Simulation summary

formula & symmetry & method & remark & weighted surface energy γ̄ (Wulff shape) [J/m²] & fraction of the Wulff shape covered by the predominant {hkl} family [%] & degree of flatness of the equilibrium particle shape & elongation of the equilibrium morphology & Wulff shape sphericity Ψ & 5 nm particle formation energy [eV per atom] \\
\hline
lutetium oxide hydroxide & Pnma & r2SCAN meta-GGA & with most of the surface rearranged & 1.04 & 32 & 1.38 & 1.05 & 0.91 & -2.724 \\